Calculated properties

clean W(110) surface, reaction [C5H4N]* + Mo(PhEt)2 → [C5H4N]Mo(PhEt)* + PhEt (Mo(PhEt)2 = bis(ethylbenzene)molybdenum) at a full inhibitor layer of pyridine (bound by pyridine → C5H4N* + ½ H2; 4.7 per nm²), 1.48 nm² of surface per supercell by optB88-vdW//r2SCAN+rVV10 (remark: not checked against measurements; from a constrained structure, not a true saddle) => barrier height measured from the adsorbed state 5.23 eV
amorphous multicomponent oxide with In, Ga and Zn cations in a mole ratio of 2:1:2, O atom (bonded to 1 In and 2 Zn; to 2 In and 2 Zn without the defect; 3.64 Å from the defect) at interstitial H (charge +1; as a hydroxyl; nearest metals In at 2.6 Å, In at 2.7 Å, Zn at 2.7 Å, Zn at 2.8 Å and Zn at 3.0 Å) by LAK on r2SCAN geometries (remark: such values missed their lab check; a learned potential made the glass; the sign means little, as η is near 1) => oxygen-17 quadrupolar coupling C_Q -4.30 MHz
gas-phase dissociation Si(SiMe3)F3⁻ → SiF3 + SiMe3⁻ by ωB97M-V//ωB97X-D3(BJ) (remark: not checked against measurements; the ion is at best metastable; a dipole-bound anion wouldn't show in this basis) => reaction energy for dissociation at 0 K 2.43 eV
α-cristobalite SiO2(101) surface with 4.9 single silanol groups per nm², O atom (in C8H21HfO4; bonded to C and Hf; one of 3 alike) of reacted Hf(OEt)4 (turned into C8H21HfO4 (with H from the slab, on O)), coverage = 0.61/nm2 by HSE06 ΔSCF on r2SCAN+rVV10 geometries (remark: its lab check passed, but had no case like this; other products may be lower) => O 1s binding energy (referenced to the vacuum level of the adsorbate-free surface, calibrated to one measured line) 536.14 eV, O 1s CLS relative to the substrate component -1.81 eV